First-principles data

Within B2GP-PLYP-D3(BJ)//ωB97X-D3(BJ), the gas-phase dissociative electron attachment e⁻ + TMCTS → C3H13O4Si4 (SMILES C[SiH]1O[SiH]O[SiH](C)O[SiH](C)O1) + CH3⁻ (parent molecule: 2,4,6,8-tetramethylcyclotetrasiloxane) (remark: not checked against measurements) is found to have a reaction threshold energy from thermochemistry at 0 K of 4.01 eV.
Within PBEsol on rescaled r2SCAN geometries, the bound O–vacancy pair, with the vacancy on the Co site, in cubic cobalt monosilicide (CoSi) in P213, No. 198 (remark: not checked against measurements) is found to have a common logarithm of the vacancy content per matrix atom that puts half of the O in O–vacancy complexes at 100 °C of -24.3, a common logarithm of the vacancy content per matrix atom that puts half of the O in O–vacancy complexes at 400 °C of -13.7 and a common logarithm of the vacancy content per matrix atom that puts half of the O in O–vacancy complexes at 800 °C of -8.8.